First-principles data

Ga₅In₂As₇ [P1, no. 1], neutral arsenic antisite on the gallium site (site 3 of 5), 28-atom cell, from the pure elements
functional: LDA
remark: doubtful: it includes the strain energy of another functional's geometry
defect formation enthalpy ΔHf: 1.61 eV

Pb2ZrTiO6 [P4mm], neutral O vacancy (next to 1 Zr), 30-atom cell, from the pure elements
functional: PBE
defect formation enthalpy ΔHf: 4.90 eV

MgZn2S2Se [P3m1], neutral Mg vacancy, 24-atom cell, from the pure elements
functional: PBE
remark: doubtful: it includes the strain energy of another functional's geometry
defect formation enthalpy ΔHf: 5.03 eV

CuLi₅Cl₆ [P3m1, no. 156], neutral vacant chlorine site (site 4 of 6), 36-atom cell, from the pure elements
functional: vdW-DF
remark: doubtful: it includes the strain energy of another functional's geometry
defect formation enthalpy ΔHf: 4.45 eV

Pb₂Mg₂SSe₃ [P1, no. 1], neutral vacant sulfur site (next to 2 Mg and 4 Pb), 32-atom cell, from the pure elements
functional: r2SCAN
defect formation enthalpy ΔHf: 2.82 eV

Zn₃CdO₄ [P3m1, no. 156], neutral vacant cadmium site, 32-atom cell, from the pure elements
functional: PBE
defect formation enthalpy ΔHf: 4.20 eV

D022-TiGa3 [I4/mmm], neutral Ti-on-Ga antisite (site 2 of 2), 36-atom cell, Ti-rich
functional: PET-OMat-S (machine-learned potential)
defect formation enthalpy ΔHf: -0.61 eV

chalcopyrite GaCuSe₂, neutral gallium antisite on the copper site, 32-atom cell, from the pure elements
functional: PET-MAD-S 1.6+D3(BJ) (machine-learned potential)
defect formation enthalpy ΔHf: 0.98 eV

In₆PAs₃Sb₂ [P3m1, no. 156], neutral arsenic interstitial, 36-atom cell, from the pure elements
functional: LDA
remark: doubtful: it includes the strain energy of another functional's geometry
defect formation enthalpy ΔHf: -0.37 eV

HgCd₂S₃ [P3m1, no. 156], neutral vacant cadmium site (site 1 of 4), 36-atom cell, from the pure elements
functional: MACE-MPA-0 (machine-learned potential)
defect formation enthalpy ΔHf: 3.06 eV

ZnCdO₂ [P3m1, no. 156], neutral vacant cadmium site, 36-atom cell, from the pure elements
functional: MACE-MPA-0 (machine-learned potential)
defect formation enthalpy ΔHf: 3.85 eV

MgNa₂SiO₄ [Pc, no. 7], neutral magnesium interstitial, 32-atom cell, from the pure elements
functional: MACE-MPA-0 (machine-learned potential)
defect formation enthalpy ΔHf: 2.09 eV

SnSiO₄ [P2₁, no. 4], neutral oxygen interstitial, 24-atom cell, from the pure elements
functional: PBE
defect formation enthalpy ΔHf: 1.28 eV

TiBe₁₂ [C2/m, no. 12], neutral vacant beryllium site (10-fold site), 26-atom cell, Be-rich
functional: r2SCAN
remark: doubtful: it includes the strain energy of another functional's geometry
defect formation enthalpy ΔHf: 1.88 eV

NbW2MoS8 [P3m1], neutral Nb-on-W antisite (site 2 of 2), 36-atom cell, from the pure elements
functional: PBE+D3(BJ)
defect formation enthalpy ΔHf: -0.70 eV

SnSiGe₂ [R3m, no. 160], neutral vacant tin site, 28-atom cell, from the pure elements
functional: LAK
remark: doubtful: it includes the strain energy of another functional's geometry
defect formation enthalpy ΔHf: 1.85 eV

NbWAl6 [Cmmm], neutral Al-on-Nb antisite, 32-atom cell, from the pure elements
functional: PBEsol
defect formation enthalpy ΔHf: 2.42 eV

Sc₃ThAs₄ [Pm3̄m, no. 221], neutral vacant scandium site, 32-atom cell, from the pure elements
functional: r2SCAN
defect formation enthalpy ΔHf: 3.94 eV

GeAsSe, neutral vacant germanium site (site 2 of 2) in a sheet, 24-atom cell, from the pure elements
functional: PBE
defect formation enthalpy ΔHf: 2.27 eV

C15 Ru₂La [Fd3̄m, no. 227], neutral ruthenium antisite on the lanthanum site, 24-atom cell, Ru-rich
functional: PBE
remark: doubtful: it includes the strain energy of another functional's geometry
defect formation enthalpy ΔHf: 1.81 eV

Cd5S2SeTe2 [Cm], neutral S vacancy (site 2 of 2), 30-atom cell, from the pure elements
functional: LDA
defect formation enthalpy ΔHf: 3.37 eV

BiZnCaF [P4/nmm, no. 129], neutral calcium antisite on the zinc site, 32-atom cell, from the pure elements
functional: LDA
remark: doubtful: it includes the strain energy of another functional's geometry
defect formation enthalpy ΔHf: -1.30 eV

MoWSe₃Te [P3m1, no. 156], neutral vacant tungsten site, 24-atom cell, from the pure elements
functional: LDA
remark: doubtful: it includes the strain energy of another functional's geometry
defect formation enthalpy ΔHf: 4.79 eV

InGa2AlO6 [Cm], neutral O vacancy (next to 2 Ga), 30-atom cell, from the pure elements
functional: MACE-MPA-0 (machine-learned potential)
defect formation enthalpy ΔHf: 4.36 eV